formula	system	method	remark	E_vac − E_CBM [eV]
Ga2BiSb3Te9	sheet, on the lattice of InGa2Sb3Te9	PBEsol	doubtful	4.79
yttrium oxybromide	isolated sheet	PBEsol	-	2.53
HfPtS2Se2	isolated sheet	PBEsol	doubtful	4.76
Ge2BiSb3Te8	sheet, +0.75% biaxial strain in its plane	PBE	doubtful	4.39
Ga2SbAsSe3Te3	isolated sheet	PBE	doubtful	5.10
SnSe	sheet	r2SCAN	doubtful: it relaxed to a cell whose proportions differ from the given one's by over 8%	3.25
BN	sheet, -0.75% biaxial strain in its plane	PBEsol	-	1.17
ordered WS0.5Se1.5	isolated sheet	HSE06@PBE	doubtful	3.03
Sb2STe2	isolated sheet	PBE0@PBE	doubtful	4.41
ordered In0.5Ga0.5S	isolated sheet	PBEsol	doubtful	4.50
WSeTe	sheet	PBEsol	doubtful	3.87
GST124	isolated sheet	RPBE	-	3.81
Mo3S4Te2	sheet, -1.6% uniaxial strain along a shortest lattice vector	PBE0@PBE	doubtful	2.69
GeBi2Te4	isolated sheet	PBE	doubtful	5.02
germanium monosulfide	isolated sheet, +3% equibiaxial in-plane strain	HSE06@PBE	-	3.00
bismuth(III) sulfide	isolated sheet, +2% equibiaxial in-plane strain	WC	-	5.87